First-principles data

* trigonal LaLuO3 (lanthanum lutetium oxide) (space group P3m1, #156), (0001) biaxial strain, ε = +1.6%: DFT-PBEsol min. optical phonon freq. at Γ (imag. as negative) 99.21 cm⁻¹